When Si at the Σ17(410)[001] STGB in fcc Cu (one solute atom per 0.79 nm²) is calculated with RPBE (remark: only its sign in r2SCAN was checked against measurements), the solute-induced change in the work of separation per solute atom in the Rice-Wang model, solute staying where cleavage leaves it (negative = embrittling) is 0.12 eV. We ran PBEsol on Al substitution for Ti at the (113) TB of C54 TiSi2 (one solute atom per 0.72 nm², with a the shortest axis and c the longest) (remark: not checked against measurements; the fracture surfaces are metastable) and found that its Rice-Wang change in work of separation per solute atom, solute at its most stable site on either fracture surface (negative if embrittling) is -1.09 eV.